diffusion of Sn along the coincidence interface between Rh(111) and Ti-terminated TiN(111), matched at 16:13 surface cells, rotated by 13.9°, TiN strained by -0.4% and -0.4%
functional: r2SCAN
remark: this method missed its lab check; an idealized interface; metastable, as the host can rebuild around the defect
energy of the Sn_Rh–V_Rh pair relative to the most stable Sn state there: 1.20 eV